HSE06 run on monoclinic Au2CdSiS3Te (Cm, no. 8) finished: volumetric mass density = 6.441 g/cm^3, average nearest-neighbour interatomic distance = 2.301 Å, lattice parameter a = 8.448 Å, lattice parameter b = 7.958 Å, unit-cell parameter c = 7.135 Å, conventional unit-cell parameter β = 125.4 °
r2SCAN run on orthorhombic GaIn2N3 (Imm2, no. 44) finished: volumetric mass density = 6.687 g/cm^3, average nearest-neighbour interatomic distance = 2.024 Å, lattice parameter a = 3.405 Å, lattice parameter b = 10.27 Å, unit-cell parameter c = 4.850 Å, mean bond length between the In site and its 4 nearest neighbours = 2.158 Å